Calculated properties

Task: estimate the r2SCAN, with the LDA for the positron result for the yttrium gallium germanide Y<sub>4</sub>GaGe<sub>3</sub> [Pmm2].
Answer: bulk positron lifetime 190 ps

Task: estimate the r2SCAN, with the LDA for the positron result for β-Ta [P42/mnm].
Answer: bulk positron lifetime 118 ps

Task: estimate the two-component LDA result for pyrochlore Eu<sub>2</sub>Mo<sub>2</sub>O<sub>7</sub>.
Answer: bulk positron lifetime 149.7 ps

Q: What does r2SCAN, with the LDA for the positron give for wurtzite-derived CdGeN<sub>2</sub>?
A: The bulk positron lifetime is 161 ps.

Q: What does r2SCAN, with the LDA for the positron give for beta-TaON [P2<sub>1</sub>/c]?
A: The bulk positron lifetime is 142 ps.